Computed values

crystal	space group	system	functional	work function [eV]	measured
YMn2B6 (121) surface	Immm	-	DFT-r2SCAN	4.28	-
GdHg3 (11-20) surface	P6_3/mmc	-	DFT-PBEsol	4.12	-
MgRuSn4 (100) surface	I4/mcm	-	r2SCAN+rVV10	4.22	-
β-Ti3Au	Pm-3n	(111) surface	DFT-r2SCAN	3.55	-
A15 Mo3Ir (221) surface	-	-	DFT (LDA)	4.65	-
Ti3CuO (010) surface	Cmcm	-	DFT-r2SCAN	3.80	-
Li2BaGa2Ge2	R-3m	(0001) surface	DFT-r2SCAN	1.87	-
MnGa4	Pnnm	(110) surface	DFT-r2SCAN	4.29	-
CaIr3B2 (0001) surface	P6/mmm	-	DFT-r2SCAN	3.44	-
MnFe4Ga (-221) surface	P-1	-	DFT-r2SCAN	4.59	-
TiGe (110) surface	Pnma	-	DFT-r2SCAN	4.05	-
Fe5Al4Si (110) surface	P4/mmm	-	DFT-r2SCAN	4.56	-
Th4Ge3N2 (20-3) surface	C2/m	-	DFT-r2SCAN	3.59	-
AlB2-type ScB2 (10-11) surface	P6/mmm	-	DFT-r2SCAN	3.74	ScB2 (P6/mmm): work function = 2.9 eV (Richardson constant 4.6 A/cm2K2)
BaIn6 (210) surface	P4/nbm	-	DFT-r2SCAN	3.43	-
Zr2Co2Zn (100) surface	P4/mbm	-	DFT-r2SCAN	4.08	-
Li6AgCd2 (11-20) surface	R-3m	-	DFT-r2SCAN	2.91	-
Mg2AgCd8	P4/mmm	(102) surface	DFT-r2SCAN	3.86	-
CuAuSn (110) surface	I4/mmm	-	r2SCAN+rVV10	4.54	-
Zn2CrN3 (010) surface	Cmc2_1	-	DFT-r2SCAN	4.33	-
Fe3Au (001) surface	P4/mmm	-	DFT-r2SCAN	4.55	-
CoRuGa (10-12) surface	P6_3/mmc	-	DFT-r2SCAN	4.76	-
MnIr5 (001) surface	P2/m	-	DFT-r2SCAN	5.32	-
Hf2Co17 (10-11) surface	R-3m	-	DFT-r2SCAN	4.36	-